PBE0-D3(BJ) on r²SCAN+rVV10 geometries predicts that the reaction B-C + H2 → B-H + H-C of one molecule with one B-C bond in amorphous SiBCN with 8 at.% H (Si28B24N54C8H10 model) (at one 1.61 Å bond picked as typical, with the attacked B bonded to 2 N and 1 C, and the leaving C to 1 B and 3 Si at angles of 102°, 110° and 132° to the bond) (remark: the glass is a bond-switching model; this glass's gap and easiest reactions may be those of defects) has a calculated band gap E_g at Γ of the pristine host (no molecule present) of 4.30 eV, a calculated zone-centre energy gap of the cell before the neighbouring molecule reacts of 4.29 eV, a calculated zone-center band gap of the transition-state supercell of 4.27 eV and a calculated E_g (supercell, Γ, product state) of 4.30 eV.

PBE0-D3(BJ) on r²SCAN+rVV10 geometries gives the reaction Si-O + HF → Si-F + H-O of one molecule with one Si-O bond in SiO2 (amorphous, densified) (at one 1.62 Å bond picked as typical, with the attacked Si bonded to 4 O, and the leaving O to 2 Si at an angle of 139° to the bond) (remark: the glass is a bond-switching model) a calculated band gap E_g at Γ of the pristine host (no molecule present) of 8.25 eV and a calculated zone-centre energy gap of the cell before the neighbouring molecule reacts of 8.23 eV.

PBE0-D3(BJ) on r²SCAN+rVV10 geometries predicts that the reaction Si-O + HBr → Si-Br + H-O of one molecule with one Si-O bond in amorphous organosilicate dielectric (SiCOH) with a CH2 bridge fraction of 0.25 (model composition Si32C16O48H32) (at one 1.64 Å bond picked for a low transition state, with the attacked Si bonded to 3 O and 1 C, and the leaving O to 2 Si at an angle of 135° to the bond) (remark: the glass is a bond-switching model) has a calculated band gap E_g at Γ of the pristine host (no molecule present) of 7.01 eV, a calculated zone-centre energy gap of the cell before the neighbouring molecule reacts of 7.02 eV, a calculated zone-center band gap of the transition-state supercell of 6.71 eV and a calculated E_g (supercell, Γ, product state) of 7.02 eV.

PBE0-D3(BJ) on r²SCAN+rVV10 geometries gives the reaction Y-O + HF → Y-F + H-O of one molecule with one Y-O bond in Y2Si2O7 with an amorphous structure (at one 2.44 Å bond picked as typical, with the attacked Y bonded to 7 O, and the leaving O to 1 Si and 2 Y at angles of 102° and 136° to the bond) (remark: a learned potential made the glass; the molecule falls apart with no barrier) a calculated E_g (supercell, Γ, product state) of 6.70 eV.

PBE0-D3(BJ) on r²SCAN+rVV10 geometries gives the reaction In-O + H2O → In-OH + H-O of one molecule with one In-O bond in In2O3 with an amorphous structure (at one 2.15 Å bond picked as typical, with the attacked In bonded to 5 O, and the leaving O to 4 In at angles of 96°, 102° and 110° to the bond) (remark: a learned potential made the glass; the molecule falls apart with no barrier; the attacked bond doesn't fully break) a calculated E_g (supercell, Γ, product state) of 2.82 eV.

r²SCAN+rVV10 gives the reaction Hf-O + HCl → Hf-Cl + H-O of one molecule with one Hf-O bond in amorphous HfSiO4 (at one 2.24 Å bond picked as typical, with the attacked Hf bonded to 6 O, and the leaving O to 1 Si and 2 Hf at angles of 104° and 127° to the bond) (remark: a learned potential made the glass) a calculated band gap E_g at Γ of the pristine host (no molecule present) of 4.76 eV.

r²SCAN+rVV10 predicts that the reaction P=O + HF → P(F)-OH of one molecule with one P=O bond in phosphosilicate glass with one P to eight Si (modelled as Si32P4O74) (at one 1.45 Å bond picked for a low transition state, with the attacked P bonded to 4 O, and the double bond's O to 1 P) (remark: the glass is a bond-switching model) has a calculated band gap E_g at Γ of the pristine host (no molecule present) of 5.77 eV, a calculated zone-centre energy gap of the cell before the neighbouring molecule reacts of 5.95 eV and a calculated E_g (supercell, Γ, product state) of 6.01 eV.

PBE0-D3(BJ) on r²SCAN+rVV10 geometries gives the reaction Si-O + HCl → Si-Cl + H-O of one molecule with one Si-O bond in low-k organosilicate glass (SiCOH) with a 1:1 CH3:Si ratio (Si22C22O33H66 supercell) (at one 1.64 Å bond picked for a low transition state, with the attacked Si bonded to O at 1.61, O at 1.64, O at 1.64 and C at 1.84 Å, and the leaving O to 2 Si at an angle of 127° to the bond) (remark: the glass is a bond-switching model) a calculated band gap E_g at Γ of the pristine host (no molecule present) of 7.60 eV, a calculated zone-centre energy gap of the cell before the neighbouring molecule reacts of 7.74 eV, a calculated zone-center band gap of the transition-state supercell of 7.40 eV and a calculated E_g (supercell, Γ, product state) of 7.70 eV.

PBE0-D3(BJ) on r²SCAN+rVV10 geometries predicts that the reaction Ti-O + H2O → Ti-OH + H-O of one molecule with one Ti-O bond in SrTiO3 with an amorphous structure (at one 1.78 Å bond picked as typical, with the attacked Ti bonded to 4 O, and the leaving O to 1 Ti and 3 Sr at angles of 99°, 108° and 133° to the bond) (remark: a learned potential made the glass) has a calculated band gap E_g at Γ of the pristine host (no molecule present) of 5.25 eV and a calculated zone-centre energy gap of the cell before the neighbouring molecule reacts of 5.24 eV.

r²SCAN+rVV10 gives the reaction Si-CH3 + HF → Si-F + CH4 of one molecule with one Si-CH3 bond in hydrogenated amorphous silicon carbonitride (a-SiCN:H, 39 at.% H, Si36N22C28H54 cell) (at one 1.87 Å bond picked as typical, with the attacked Si bonded to 2 N and 2 C, and the leaving C to 3 H and 1 Si at angles of 107°, 111° and 115° to the bond) (remark: the glass is a bond-switching model) a calculated band gap E_g at Γ of the pristine host (no molecule present) of 3.78 eV, a calculated zone-centre energy gap of the cell before the neighbouring molecule reacts of 3.78 eV, a calculated zone-center band gap of the transition-state supercell of 3.72 eV and a calculated E_g (supercell, Γ, product state) of 3.80 eV.

PBE0-D3(BJ) on r²SCAN+rVV10 geometries predicts that the reaction Si-O + HF → Si-F + H-O of one molecule with one Si-O bond in Si2N2O with an amorphous structure (at one 1.63 Å bond picked for a low transition state, with the attacked Si bonded to 3 O and 1 N, and the leaving O to 2 Si at an angle of 122° to the bond) (remark: a learned potential made the glass) has a calculated band gap E_g at Γ of the pristine host (no molecule present) of 5.91 eV and a calculated zone-centre energy gap of the cell before the neighbouring molecule reacts of 5.92 eV.

PBE0-D3(BJ) on r²SCAN+rVV10 geometries predicts that the reaction Ti-O + HF → Ti-F + H-O of one molecule with one Ti-O bond in TiO2 with an amorphous structure (at one 1.95 Å bond picked as typical, with the attacked Ti bonded to 6 O, and the leaving O to 3 Ti at angles of 107° and 135° to the bond) (remark: a learned potential made the glass; the molecule splits at another bond first; the attacked bond doesn't fully break) has a calculated E_g (supercell, Γ, product state) of 4.87 eV.